Computed values

ωB97X-D3(BJ) predicts that the gas-phase ligand exchange RuCp2 + AlCl3 → RuCpCl + AlCpCl2 has a change in entropy from reactants to products at 298 K and 1 bar of 76.4 J/(mol K) and a vibrational zero-point term in Δ$_r$H of -2.6 kJ mol⁻¹.

r²SCAN predicts that a Zn atom (neighbours O at 2.02, 2.03, 2.03 and 2.07 Å; nearest metal Zn at 2.88 Å; 1.96 Å from the defect) at an O vacancy (charge +1; the missing O was bonded to 1 Ga and 2 Zn; nearest metals Ga at 1.8 Å, Zn at 2.0 Å, Zn at 2.3 Å, Zn at 3.1 Å and Zn at 3.1 Å) in amorphous In-Ga-Zn-O (In:Ga:Zn = 1:1:4) (remark: not checked against measurements; a learned potential made the glass; the isotropic part lacks core polarization; this form is never the stable one in HSE06) has an a$_{iso}$(⁶⁷Zn) of 19.7 MHz, a principal value of A(⁶⁷Zn) with the smallest magnitude of 14.8 MHz, an intermediate-magnitude principal component of the zinc-67 hyperfine interaction of 18.7 MHz and a largest-magnitude principal component of the zinc-67 hyperfine interaction of 25.6 MHz.

HSE06 on r2SCAN geometries predicts that an In atom (with a share of the trapped electrons; neighbours O at 2.11, 2.11, 2.26 and 2.42 Å; nearest metal Ga at 2.74 Å; 1.66 Å from the defect) at an O vacancy holding one H (charge -1; as H on metal; the missing O was bonded to 3 In and 1 Ga; nearest metals Ga at 1.3 Å, In at 1.7 Å, In at 2.6 Å, In at 2.6 Å and In at 3.7 Å) in amorphous indium gallium oxide with an atomic In:Ga ratio of 3:1 (remark: such values missed their lab check, which had only other elements; a learned potential made the glass; metals trap two of the electrons, and in HSE06 such forms are almost never as stable as charge +1) has a quadrupole coupling constant C_Q of ¹¹⁵In of -303 MHz and a η (EFG) of 0.61.

r2SCAN-D4/SMD//B3LYP-D4 predicts that aqueous-phase Si–N bond breaking by H$_3$PO$_4$ in silicon nitride modeled by the Si(NH$_2$)$_2$F-NHSiH$_3$ cluster (1 further explicit water, etchant at 1 mol/L, associative path) (remark: this method missed its lab check; in ωB97M-V/SMD it lies below a neighboring minimum, so is no barrier from that side) has a free energy of the H-transfer transition state TS4 relative to the isolated reactants at 25 °C of -84.2 kJ mol⁻¹ and a G(TS5) − G(separated reactants) for H transfer at 25 °C of -92.5 kJ mol⁻¹.

transition-state theory on rev-vdW-DF2//r2SCAN+rVV10 predicts that butanethiol adsorbed on clean rhodium (111) surface (0.99 nm² slab cell, gas phase at 10 Pa) (remark: this method missed its lab check on desorption; its electronic state is in doubt; r2SCAN+rVV10's magnetism here may be an artefact) has a log₁₀ of the equilibrium fractional surface coverage of the undissociated molecule at 250 °C, reactions excluded of 0.0.

r²SCAN predicts that Ti substituting for Cu at the (211) twin boundary in θ-CuAl2 (solute concentration per unit boundary area: 2.71 nm⁻²) (remark: may include another fault beside the boundary; a lower, rearranged form isn't counted; the solute changed the boundary's structure) has a shortest Ti–Al interatomic distance of 2.45 Å, a shortest Ti–Cu interatomic distance of 2.47 Å and a segregation-induced normal expansion of the grain boundary, relative to the undecorated boundary of 0.03 Å.

DD-r2SCAN predicts that nitrogen-site germanium in beta-Si$_3$N$_4$ (space group No. 176) (3-fold Si-coordinated N site, mean distance 1.74 Å, total magnetic moment 1 μB for q = -2 and 0 μB for q = -3) (remark: it has rearranged away from the named sites; one charge is never the lowest (negative U)) has an ε(3-/2-) − E$_v$ of 5.83 eV and an E$_c$ − ε(3-/2-) of 1.12 eV.

rev-vdW-DF2 predicts that the NH* + O* → OH* + N* step on the Si-terminated (110) facet of Mo$_3$Si has a r(N···H) of the scissile bond in the transition structure of 1.37 Å, a length of the forming H-O bond in the transition state of 1.18 Å, a magnitude of the imaginary frequency at the transition state in the rigid-slab approximation of 1061 cm⁻¹, a net Bader charge of the adsorbate at the transition state of -2.48 e and a ZPVE correction to the forward barrier height of -0.12 eV.

a mean-field microkinetic model on rev-vdW-DF2 (worse than guessing on published processes) gives thermal ALD of CoSi on Co/Si-terminated CoSi(100) from Co(acac)2, then SiH3N(CH3)2 (doses: 10 Pa for 2 s then 100 Pa for 10 s, with 5 s purges, acac: acetylacetonate) (remark: this model missed its lab check; growth from the precursor alone may be false; the model has no sink for the precursor's carbon, so any that stays limits growth; self-limited growth, off the film's composition, with solid C favoured) a net GPC (Co, 400 °C) of 0.19 atoms/nm² and a net GPC (Si, 400 °C) of 0.39 atoms/nm².

HSE06-D3//r2SCAN+rVV10 predicts that HCHO adsorbed on hydroxylated α-cristobalite SiO$_2$(101) with 4.9 single Si–OH groups per nm² (undissociated, 0.61 molecules/nm²) (remark: the same calculation in r2SCAN+rVV10 missed its lab check; at best metastable, as a reacted form is lower in r2SCAN+rVV10) has a binding energy to the surface (negative if bound) of -0.57 eV.

rev-vdW-DF2 predicts that the COH* ⟶ OH* + C* dissociation on the Si-terminated (111) facet of TiSi$_2$ (C54 phase) has a r(C···O) of the scissile bond in the transition structure of 1.72 Å, a magnitude of the imaginary frequency at the transition state in the rigid-slab approximation of 306 cm⁻¹, a net Bader charge of the adsorbate at the transition state of -2.17 e and a ZPVE correction to the forward barrier height of -0.02 eV.

ωB97M-V//PBE0-D3(BJ) gives the gas-phase reaction AlMe(NH2)2 → Al(NH2)2 + Me (remark: not checked against measurements) an enthalpy of bond dissociation at 298 K of 369.4 kJ mol⁻¹, a reaction Gibbs free energy at 298 K and 1 bar of 324 kJ mol⁻¹, a reaction Gibbs free energy at 500 K and 1 bar of 292 kJ mol⁻¹ and a reaction Gibbs free energy at 700 K and 1 bar of 260 kJ mol⁻¹.

RPBE ΔSCF on r2SCAN+rVV10 geometries predicts that a Ti atom (bonded to 4 N, and to Mo of the surface) of intact adsorbed Ti(NMe2)4 on adsorbate-free Mo(110) (adsorption density 0.89 nm⁻²) (remark: not checked against measurements; less sure for a transition metal in a compound) has a core-level Ti 2p3/2 binding-energy shift (relative to Ti bonded to 4 N in gaseous Ti(NMe2)4, after adding the adsorbate-free surface's work function) of -1.19 eV.

transition-state theory on optB88-vdW//r2SCAN+rVV10 predicts that the reaction O-H* + butanal → O-(butanal·H)* on hydroxylated m-ZrO$_2$($\bar{1}$11) with 4.5 × 10¹⁴ bridging OH/cm² (1.33 nm² slab cell, gas phase at 10 Pa) (remark: r2SCAN+rVV10 missed its lab check on sticking probabilities; includes a rearrangement of the surface) has a log10 of the rate constant from the adsorbed state in s⁻¹ at 250 °C of 5.1.

rev-vdW-DF2 gives an ordered monolayer of the amine C4H11N (R-NH2 → RNH2*, R = butyl) on clean monoclinic HfO$_2$($\bar{1}$11) (grafting density 4.58 molecules/nm², 2 per simulation cell) (remark: this kind of calculation missed its lab check; such tilts were far too large) a mean chain tilt from the substrate normal of 16 degrees.

r2SCAN on HSE06 geometries predicts that the complex formed by an interstitial hydrogen atom and an interstitial hydrogen atom in MgO (charge +1, spin 1/2, about D2h symmetry, nucleus: O with 6 Mg at 2.09 to 2.11 Å, 2.75 Å from the atom with the most spin, mean of 2 alike) (remark: this charge is never the stable one) has an oxygen-17 quadrupole coupling constant (QCC) of 0.36 MHz and a site spin magnetisation (Voronoi-cell integration) of 0.011 electrons.